When the tetragonal TiNb4C4(001) surface [I4/m, no. 87] (t_film = 8.9 Å) is calculated with DFT (LDA) (remark: doubtful: it includes the strain energy of another functional's geometry), the surface energy is 2.2 J m⁻². We ran r²SCAN+SOC on the cubic TiPdZnAl(110) surface [F-43m, no. 216] (t_film = 8.7 Å) and found that its surface energy is 1.4 J m⁻².